Simulation summary

According to HSE12, the (100) facet of Sr2Ca2Bi2S (No. 139) (10.3 Å thick layer) has a calculated E_gap of 1.22 eV.
At the MGGAC level, a 2D form of CuAs2Se (No. 156) (1L) shows a calculated E_gap of 0.00 eV.
At the HSE06 level, SnSi3Ge4C8 (No. 42) shows a calculated E_gap of 2.37 eV.
At the HSE06 level, the (100) surface of Cs2PbCl2Br2 (I4/mmm) (5.6 Å film) shows a calculated E_gap of 4.33 eV.
According to r2SCAN-L, Nb5Ir4Pd (No. 123) has a calculated E_gap of 0.00 eV.
At the HSE06 level, the (10-10) facet of Cd3S2Te (No. 186) (3.7 Å thick layer) shows a calculated E_gap of 2.22 eV.
According to HSE06, the (10-11) facet of CaIr2O6 (No. 162) (6.6 Å thick layer) has a calculated E_gap of 1.19 eV.
According to HISS, LiVF6 (No. 12) has a calculated E_gap of 5.83 eV.
At the LDA level, the (100) facet of SrIn2I4 (No. 12) (18.2 Å thick layer) shows a calculated E_gap of 2.47 eV.
According to HSEsol, the (110) surface of CaMgAgGa (F-43m) (7.3 Å film) has a calculated E_gap of 0.00 eV.
At the HSE06 level, the (010) facet of SrCa3Zn (No. 8) (8.2 Å thick layer) shows a calculated E_gap of 0.00 eV.
According to HISS, the (110) facet of IrCoGa2 (No. 123) (8.3 Å thick layer) has a calculated E_gap of 0.00 eV.
In the lab, bulk Al2Cu (Al2Cu type, I4/mcm) shows a band gap of 0 eV (a metal, no gap). According to LDA, the (101) surface of theta-Al2Cu (I4/mcm) (9.4 Å film) has a calculated E_gap of 0.00 eV.
At the HSE06 level, the (001) facet of Ti3CuAl2 (No. 10) (13.7 Å thick layer) shows a calculated E_gap of 0.00 eV.
At the r2SCAN level, Nb5Ru6Pt (No. 71) shows a calculated E_gap of 0.00 eV.
According to LDA, the (100) surface of ScPtIn2 (I4/mmm) (6.7 Å film) has a calculated E_gap of 0.00 eV.